Calculated properties

NaBiSn2Br8 in P2/m was studied in r2SCAN+rVV10, where its m*$_{DOS}$ (electrons) equals 1.7 m_e, its 300 K effective density of conduction-band states N$_{C}$ equals 5.5e+19 cm^-3, its CB1–CB2 separation equals 0.04 eV, its effective hole mass equals 0.71 m_e, its m$_{dh}$* equals 0.83 m_e and its effective density of states in the valence band at 300 K equals 1.9e+19 cm^-3.
Within r2SCAN+U, Ac$_{2}$NiCoO$_{6}$ in R$\bar{3}$ is found to have a m*$_{DOS}$ (electrons) of 1.1 m_e, a 300 K effective density of conduction-band states N$_{C}$ of 3.1e+19 cm^-3, an energy distance to the next-lowest conduction band with the same spin orientation of 1.98 eV, a ΔE from CBM to opposite-spin CBM of 1.45 eV, an effective hole mass of 0.51 m_e and a m$_{dh}$* of 3.0 m_e.
Within r²SCAN, 6-manganese tetraphosphide is found to have a m*$_{DOS}$ (electrons) of 3.5 m_e, a 300 K effective density of conduction-band states N$_{C}$ of 1.7e+20 cm^-3, a CB1–CB2 separation of 0.07 eV, an effective hole mass of 1.6 m_e, a m$_{dh}$* of 1.6 m_e and an effective density of states in the valence band at 300 K of 4.9e+19 cm^-3.
Experiment gives ZnS (phase not stated) a hole mass of 0.59 m_e. ZnS in P3m1 was studied in r²SCAN, where its m*$_{DOS}$ (electrons) equals 0.20 m_e, its 300 K effective density of conduction-band states N$_{C}$ equals 2.3e+18 cm^-3, its CB1–CB2 separation equals 0.02 eV, its effective hole mass equals 1.3 m_e, its m$_{dh}$* equals 2.0 m_e and its effective density of states in the valence band at 300 K equals 7.4e+19 cm^-3.
Within r²SCAN, Sr$_{2}$ZnRhO$_{5}$ in Cmc2$_{1}$ is found to have a m*$_{DOS}$ (electrons) of 6.5 m_e, a 300 K effective density of conduction-band states N$_{C}$ of 4.1e+20 cm^-3, an energy distance to the next-lowest conduction band with the same spin orientation of 0.00 eV, a ΔE from CBM to opposite-spin CBM of 1.15 eV, an effective hole mass of 3.2 m_e and a m$_{dh}$* of 2.2 m_e.
Within r²SCAN, NaLiNpF6 in P-31c is found to have a m*$_{DOS}$ (electrons) of 42 m_e, a 300 K effective density of conduction-band states N$_{C}$ of 6.8e+21 cm^-3, an energy distance to the next-lowest conduction band with the same spin orientation of 0.12 eV, a m$_{dh}$* of 36 m_e, an effective density of states in the valence band at 300 K of 5.5e+21 cm^-3 and an energy separation to the next valence band of the same spin of 0.04 eV.
Tl$_{2}$BaPaF$_{8}$ in I$\bar{4}$m2 was studied in r²SCAN, where its m*$_{DOS}$ (electrons) equals 13 m_e, its 300 K effective density of conduction-band states N$_{C}$ equals 1.2e+21 cm^-3, its energy distance to the next-lowest conduction band with the same spin orientation equals 0.00 eV, its ΔE from CBM to opposite-spin CBM equals 0.47 eV, its m$_{dh}$* equals 29 m_e and its effective density of states in the valence band at 300 K equals 3.8e+21 cm^-3.
Within r²SCAN, AgVF$_{6}$ in P4$_{2}$/mcm is found to have a m*$_{DOS}$ (electrons) of 23 m_e, a 300 K effective density of conduction-band states N$_{C}$ of 2.8e+21 cm^-3, a CB1–CB2 separation of 0.00 eV, an effective hole mass of 3.9 m_e, a m$_{dh}$* of 4.1 m_e and an effective density of states in the valence band at 300 K of 2e+20 cm^-3.
CrTiNbO$_{6}$ in P4$_{2}$nm was studied in r2SCAN+U, where its m*$_{DOS}$ (electrons) equals 1.8 m_e, its 300 K effective density of conduction-band states N$_{C}$ equals 6e+19 cm^-3, its energy distance to the next-lowest conduction band with the same spin orientation equals 0.00 eV, its effective hole mass equals 6.6 m_e, its m$_{dh}$* equals 10 m_e and its effective density of states in the valence band at 300 K equals 8e+20 cm^-3.
Within r²SCAN, Ca$_{2}$ZrS$_{4}$ in Pbam is found to have a m*$_{DOS}$ (electrons) of 1.3 m_e, a 300 K effective density of conduction-band states N$_{C}$ of 3.9e+19 cm^-3, a CB1–CB2 separation of 0.00 eV, an effective hole mass of 1.1 m_e, a m$_{dh}$* of 1.1 m_e and an effective density of states in the valence band at 300 K of 2.9e+19 cm^-3.
Within r²SCAN, LiCuHfSe$_{3}$ in P2$_{1}$/m is found to have a m*$_{DOS}$ (electrons) of 0.87 m_e, a 300 K effective density of conduction-band states N$_{C}$ of 2e+19 cm^-3, a CB1–CB2 separation of 0.32 eV, an effective hole mass of 0.82 m_e, a m$_{dh}$* of 1.9 m_e and an effective density of states in the valence band at 300 K of 6.8e+19 cm^-3.
Na2ZrBr6 in R-3 was studied in r2SCAN+rVV10, where its m*$_{DOS}$ (electrons) equals 9.3 m_e, its 300 K effective density of conduction-band states N$_{C}$ equals 7.1e+20 cm^-3, its CB1–CB2 separation equals 0.01 eV, its effective hole mass equals 1.2 m_e, its m$_{dh}$* equals 1.5 m_e and its effective density of states in the valence band at 300 K equals 4.8e+19 cm^-3.